Calculated properties

With r²SCAN+rVV10, we obtain for the reaction HF(g) → F(surface) + 1/2 H2(g) on F-adsorbed Nb(110) (θ = 1.1 F/nm², initially adsorbate-free surface) (0.92 nm² cell) (remark: this method missed its lab check) a mean ΔE_rxn from zero up to this coverage of -2.25 eV.